Calculated properties

LaNiIn (P-62m) by r2SCAN => unsigned quadrupole coupling constant (QCC) of In 33.6 MHz, highest NQR transition frequency for In 5.59 MHz
CaRu2GaP (I4mm) by r2SCAN => enthalpy of formation -0.76 eV atom⁻¹
CsAlSiO4 (Pna21) by r2SCAN => E_hull 0.0 meV per atom, cohesion energy 5.94 eV atom⁻¹, D_calc 3.65 g/cm3
ZrNi4Au (F-43m) by r2SCAN => log-log slope of magnetic moment versus volume 4.99, hydrostatic bulk modulus 200 GPa
CsRbSnCl4 (I4mm) by r2SCAN+rVV10 => average volume per atom 36.0 Å³ per atom
Li3BiBr6 (C2) by r2SCAN+rVV10 shifted to the HSE06 gap => energy at which direct absorption first reaches 1 per micrometre 4.18 eV, calculated absorption onset relative to the band gap 0.10 eV, energy at which direct absorption first reaches 10 per micrometre 4.42 eV, α at 589 nm (direct transitions only) 0.00 per μm, ideal solar cell efficiency η (thickness L = 0.5 μm, direct absorption) 0.0 %
potassium hexafluoroiodate(V) (R-3) by r2SCAN shifted to the HSE06 gap => energy at which direct absorption first reaches 1 per micrometre 5.19 eV, calculated absorption onset relative to the band gap 0.09 eV, energy at which direct absorption first reaches 10 per micrometre 5.19 eV, α at 589 nm (direct transitions only) 0.00 per μm, ideal solar cell efficiency η (thickness L = 0.5 μm, direct absorption) 0.0 %
Sm2RuGe2 (C2/m) by r2SCAN => plasma energy ħω_p 1.99 eV, rms electron group velocity at E_F 2.39 ×10⁵ m/s, ρ_0 × λ 33.3 ×10⁻¹⁶ Ω m², lowest Drude plasma frequency 1.76 eV, Drude plasma energy (maximum over directions) 2.15 eV, best-axis ρλ 27.4 ×10⁻¹⁶ Ω m²
ThGeS (I4/mmm) by r2SCAN => electric field gradient (EFG) V_zz at thorium nuclei 1.23 ×10²¹ V/m², Th-site field-gradient asymmetry parameter 0.00, unsigned quadrupole coupling constant (QCC) of Th 92.6 MHz, highest NQR transition frequency for Th 27.8 MHz, electric field gradient (EFG) V_zz at germanium nuclei -19.6 ×10²¹ V/m², Ge-site field-gradient asymmetry parameter 0.54
Rb3LiPa2Te6 (C2/m) by r2SCAN+rVV10 => centre of gravity of the occupied Te 5s states with respect to the top of the valence band -10.61 eV, number of electrons in occupied 5p states per Te atom 4.7, centre of gravity of the occupied Te 5p states with respect to the top of the valence band -2.24 eV
Ni3Sn4 (C2/m), 119Sn Mössbauer spectrum by r2SCAN => average Mössbauer isomer shift (IS) referenced to CaSnO3 or SnO2 1.92 mm/s
RbNaV2O6 (C2/c) by r2SCAN => average Bader volume of Rb 24.4 Å³, average Bader volume of Na 8.6 Å³, average Bader volume of V 7.7 Å³, average Bader volume of O 17.9 Å³